First-principles data

Task: estimate the MS2 result for PtAu (Pmmn, orthorhombic).
Answer: density of states within about 0.2 eV of the Fermi energy 0.978 states/eV per atom, Fermi velocity averaged over the Fermi surface 3.770 10⁵ m/s and total energy with respect to the CuPt structure type 30.61 meV atom⁻¹